Simulation summary

Within ωB97X-D3(BJ), the product complex of the gas-phase ligand exchange Rh(acac)(cod) + Al(CH3)2Cl → Rh(cod)Cl + Al(acac)(CH3)2 (singlet; acac: acetylacetonate, cod: 1,5-cyclooctadiene) is found to have a r(Al–O) for the bond made in the reaction of 1.87 Å and an Al–O Mayer BO (bond made in the reaction) of 1.33.

AlH(CH3)2(g) + CH3CH(CH3)OH(g) → AlH(CH3CH(CH3)O)(CH3)(g) + CH4(g) was studied in ωB97X-D3(BJ), where its r(Al–O) for the bond formed in the first product equals 1.70 Å, its Mayer bond order of the first product's new aluminum–oxygen bond equals 1.16, its charge on Al in the first product from Hirshfeld population analysis equals 0.58 e, its new H–C bond length in the second product equals 1.10 Å and its second-product Mayer bond order for the newly created H–C bond equals 1.00.